Simulation summary

Ca2MgPt2 (Immm), (100) surface, 4.3 Å film by DFT (r2SCAN) (remark: doubtful) -> density of states within about 0.2 eV of the Fermi level 0.468 states/eV per atom
V3Fe2 (P4/mmm) by DFT (PBEsol) -> bulk modulus 231 GPa
orthorhombic Zn7S6Se (Imm2, #44), neutral Se(S) (site 2 of 3), pure-element reservoirs, 28-atom supercell by r²SCAN+D3(BJ) -> formation energy 0.5 eV
cubic Rh3Ni (Pm-3m, #221) by DFT (r2SCAN) (remark: doubtful: it includes the strain energy of another functional's geometry) -> formation energy 0.0 eV per atom
cubic Ti2RuRh (Fm-3m, #225), neutral H(i), pure-element reservoirs, 32-atom supercell by DFT (LDA) (remark: doubtful: it includes the strain energy of another functional's geometry) -> formation energy -0.2 eV
tetragonal EuGa2Al2 (I4/mmm, #139), (100)-oriented surface, 4.2 Å thick film by hybrid DFT (HSE06) -> magnetic moment 1.5 μB per atom
tetragonal CaFAt (P4/nmm, #129), 2D sheet, 3L by PET-MAD-S 1.6+D3(BJ) (machine-learned potential) -> cleavage energy 0.2 J/m²
monoclinic Ca2LaInSeS3 (Pm, #6) by DFT (r2SCAN) -> formation energy -1.9 eV per atom
cubic Ca2AuGa (Fm-3m, #225) by hybrid DFT (HSE06) -> density of states within about 0.4 eV of the Fermi level 0.483 states/eV per atom
cubic ordered Nb3Te0.5S0.5 (Pm-3, #200) by DFT (PBEsol) -> bulk modulus 179 GPa
monoclinic SrCaAl2O5 (Cm, #8) by N12 -> electron effective mass 0.48 electron masses
FePt2 (I4/mmm), (001) surface, 22.6 Å film by MS-B86bl -> work function 5.1 eV
rhombohedral MnNiSe3 (R-3, #148) by hybrid DFT (HSE06) (remark: not the ground state; doubtful) -> magnetic moment 0.4 μB per atom
hexagonal Hf6MnSn2 (P-62m, #189), Ga(Sn), substituted fraction x = 1/6 by BLYP -> density of states within about 0.4 eV of the Fermi level 0.924 states/eV per atom
hexagonal ScSe (P-6m2, #187), (11-20)-oriented surface, 12.6 Å thick film by DFT (PBEsol) -> surface energy 1.0 J/m²
orthorhombic ScFe2SiC (Cmcm, #63) by rSCAN (remark: doubtful: it includes the strain energy of another functional's geometry) -> formation energy -0.4 eV per atom